Computed values

InPdLa in Pnma
functional: DFT-r2SCAN
nearest-neighbour bond length d(Pd–In): 2.81 Å
nearest-neighbour bond length d(La–Pd): 2.93 Å

Zn8Cu3La3 in Immm
functional: DFT-r2SCAN
nearest-neighbour bond length d(Cu–Zn): 2.47 Å
nearest-neighbour bond length d(La–Zn): 3.06 Å

Al4Ga3CuLa2 in P-4m2
functional: DFT-r2SCAN
nearest-neighbour bond length d(Cu–Al): 2.52 Å
nearest-neighbour bond length d(Ga–Al): 2.52 Å
nearest-neighbour bond length d(La–Ga): 3.30 Å

CmS2 in P21/c
functional: DFT-r2SCAN
NN S–S separation: 2.14 Å
dNN(Cm–S): 2.81 Å

HfCoKSe3 in P21/m
functional: DFT-r2SCAN
nearest-neighbour bond length d(Co–Se): 2.42 Å
nearest-neighbour bond length d(Hf–Se): 2.61 Å
nearest-neighbour bond length d(K–Se): 3.26 Å

Cr5V3 in P4/mmm
functional: DFT-r2SCAN
NN Cr–Cr separation: 2.52 Å
nearest-neighbour bond length d(V–Cr): 2.53 Å

Cu4Zr3Si6 in I4/mmm
functional: DFT-r2SCAN
NN Si–Si separation: 2.30 Å
nearest-neighbour bond length d(Cu–Si): 2.31 Å
nearest-neighbour bond length d(Zr–Si): 2.76 Å

Ru3Ta2Ge in P4/mmm
functional: DFT-r2SCAN
nearest-neighbour bond length d(Ru–Ge): 2.60 Å
nearest-neighbour bond length d(Ta–Ru): 2.73 Å